Simulation summary

crystal & symmetry & case & functional & remark & result \\
\hline
tetragonal Cd$_{3}$MgTe$_{4}$ & I-42m & electrons in the conduction band & HSE06+SOC & - & Seebeck coefficient at 900 K and a carrier concentration of 1e+18 cm⁻³ -380 μV/K; Seebeck coefficient at 900 K and a carrier concentration of 1e+19 cm⁻³ -194 μV/K; Seebeck coefficient at 900 K and a carrier concentration of 1e+20 cm⁻³ -70 μV/K \\
monoclinic ZnCu$_{2}$SiTe$_{2}$S$_{2}$ & C2 & electrons in the conduction band & HSE06+SOC & - & Seebeck coefficient at 900 K and a carrier concentration of 1e+18 cm⁻³ -564 μV/K; Seebeck coefficient at 900 K and a carrier concentration of 1e+19 cm⁻³ -369 μV/K; Seebeck coefficient at 900 K and a carrier concentration of 1e+20 cm⁻³ -197 μV/K; Seebeck coefficient at 900 K and a carrier concentration of 1e+21 cm⁻³ -91 μV/K \\
monoclinic C$_{8}$H$_{10}$K$_{2}$N$_{2}$Zn & C2/c & electrons in the conduction band & r2SCAN+SOC & The electrons are so heavy that they may hop rather than move in bands, which the calculation assumes & Seebeck coefficient at 900 K and a carrier concentration of 1e+18 cm⁻³ -777 μV/K; Seebeck coefficient at 900 K and a carrier concentration of 1e+19 cm⁻³ -579 μV/K; Seebeck coefficient at 900 K and a carrier concentration of 1e+20 cm⁻³ -380 μV/K; Seebeck coefficient at 900 K and a carrier concentration of 1e+21 cm⁻³ -183 μV/K \\
tetragonal BeSO$_{4}$ & I-4 & holes in the valence band & r2SCAN+SOC & The holes are so heavy that they may hop rather than move in bands, which the calculation assumes & Seebeck coefficient at 900 K and a carrier concentration of 1e+18 cm⁻³ 946 μV/K; Seebeck coefficient at 900 K and a carrier concentration of 1e+19 cm⁻³ 748 μV/K; Seebeck coefficient at 900 K and a carrier concentration of 1e+20 cm⁻³ 549 μV/K; Seebeck coefficient at 900 K and a carrier concentration of 1e+21 cm⁻³ 351 μV/K \\
SnB4O7 & Pmn21 & electrons & HSE06+SOC & - & Seebeck coefficient at 900 K and a carrier concentration of 1e+18 cm⁻³ -586 μV/K; Seebeck coefficient at 900 K and a carrier concentration of 1e+19 cm⁻³ -388 μV/K; Seebeck coefficient at 900 K and a carrier concentration of 1e+20 cm⁻³ -200 μV/K; Seebeck coefficient at 900 K and a carrier concentration of 1e+21 cm⁻³ -53 μV/K \\
B20 CoSi & - & holes in the valence band & r2SCAN+SOC & The undoped crystal's own electrons and holes change the coefficient by 10 μV/K or more up to 10²¹ per cm³ at 300 K, up to 10²¹ at 600 K and up to 10²¹ at 900 K, and the second set's often at heavier doping and lower temperature too. Those values, of which some even have their sign reversed, hang on the overlap, and on giving electrons and holes the same relaxation time. HSE06 gives these bands no gap & Seebeck coefficient at 900 K and a carrier concentration of 1e+18 cm⁻³ -33 μV/K; Seebeck coefficient at 900 K and a carrier concentration of 1e+19 cm⁻³ -32 μV/K; Seebeck coefficient at 900 K and a carrier concentration of 1e+20 cm⁻³ -28 μV/K; Seebeck coefficient at 900 K and a carrier concentration of 1e+21 cm⁻³ 16 μV/K \\
orthorhombic TeO$_{3}$ & Pnna & holes in the valence band & r2SCAN+SOC & - & Seebeck coefficient at 900 K and a carrier concentration of 1e+18 cm⁻³ 803 μV/K; Seebeck coefficient at 900 K and a carrier concentration of 1e+19 cm⁻³ 604 μV/K; Seebeck coefficient at 900 K and a carrier concentration of 1e+20 cm⁻³ 406 μV/K; Seebeck coefficient at 900 K and a carrier concentration of 1e+21 cm⁻³ 213 μV/K \\
Sr6CdSn(BO3)6 & R-3 & holes & r2SCAN+SOC & The holes are so heavy that they may hop rather than move in bands, which the calculation assumes & Seebeck coefficient at 900 K and a carrier concentration of 1e+18 cm⁻³ 848 μV/K; Seebeck coefficient at 900 K and a carrier concentration of 1e+19 cm⁻³ 649 μV/K; Seebeck coefficient at 900 K and a carrier concentration of 1e+20 cm⁻³ 451 μV/K; Seebeck coefficient at 900 K and a carrier concentration of 1e+21 cm⁻³ 251 μV/K \\
orthorhombic Zn$_{3}$HgS$_{4}$ & Pmn2$_{1}$ & holes in the valence band & r2SCAN+SOC & - & Seebeck coefficient at 900 K and a carrier concentration of 1e+18 cm⁻³ 718 μV/K; Seebeck coefficient at 900 K and a carrier concentration of 1e+19 cm⁻³ 520 μV/K; Seebeck coefficient at 900 K and a carrier concentration of 1e+20 cm⁻³ 326 μV/K; Seebeck coefficient at 900 K and a carrier concentration of 1e+21 cm⁻³ 150 μV/K \\
ScAlCO & P63mc & holes & HSE06+SOC & - & Seebeck coefficient at 900 K and a carrier concentration of 1e+18 cm⁻³ 717 μV/K; Seebeck coefficient at 900 K and a carrier concentration of 1e+19 cm⁻³ 519 μV/K; Seebeck coefficient at 900 K and a carrier concentration of 1e+20 cm⁻³ 322 μV/K; Seebeck coefficient at 900 K and a carrier concentration of 1e+21 cm⁻³ 141 μV/K \\
orthorhombic Ba$_{5}$As$_{2}$OS & Cmc2$_{1}$ & holes in the valence band & r2SCAN+SOC & The undoped crystal's own electrons and holes change the coefficient by 10 μV/K or more up to 10¹⁸ per cm³ at 900 K, and the second set's often at heavier doping and lower temperature too. Those values hang on the gap, and on giving electrons and holes the same relaxation time. r2SCAN usually makes a gap too narrow. HSE06 gives these bands a gap of 1.12 eV & Seebeck coefficient at 900 K and a carrier concentration of 1e+18 cm⁻³ 372 μV/K; Seebeck coefficient at 900 K and a carrier concentration of 1e+19 cm⁻³ 376 μV/K; Seebeck coefficient at 900 K and a carrier concentration of 1e+20 cm⁻³ 193 μV/K; Seebeck coefficient at 900 K and a carrier concentration of 1e+21 cm⁻³ 73 μV/K \\
CuPt-ordered AlGaAs$_{2}$ & R3m & electrons in the conduction band & r2SCAN+SOC & - & Seebeck coefficient at 900 K and a carrier concentration of 1e+18 cm⁻³ -440 μV/K; Seebeck coefficient at 900 K and a carrier concentration of 1e+19 cm⁻³ -274 μV/K; Seebeck coefficient at 900 K and a carrier concentration of 1e+20 cm⁻³ -193 μV/K \\